Calculated properties

## Ni₃VSe₄ (P-42m), ε_biax = +1% in the (001) plane
PBEsol results
DOS near E_F (about ±0.2 eV): 1.027 states/eV per atom
strain energy E_s: 0.983 meV per atom
average in-plane stress (tensile positive): 0.824 GPa

## In2Ga2P3As (Pm)
GFN1-xTB (tight binding) results
cell volume per atom: 24 Å^3/atom

## Mo₂WSe₄Te₂ (P3m1), +2.4% strain applied along the [11-20] axis
HSE06+D3 results
cell length a: 3.341 Å
length of lattice vector c: 20.73 Å
crystal density: 7.736 g cm⁻³
mean nearest-neighbor separation: 2.567 Å
minimum first-shell distance around Te: 2.664 Å
first-shell Te bond distance (max.): 2.681 Å

## Cd5MgSSe5 (P3m1)
LDA results
cell volume per atom: 26 Å^3/atom